Calculated properties

| crystal | symmetry | case | method | result |
|---|---|---|---|---|
| Sb4Se5S | - | 2D slab, uniaxial strain of -0.8% in the sheet plane, transverse to the shortest primitive vector | PBEsol | strain energy per atom 0.198 meV atom⁻¹; uniaxial stress (tension positive) -0.241 N/m |
| La2NiZrO6 | P4/mmm | - | PBEsol | volume 12.7 Å³ per atom |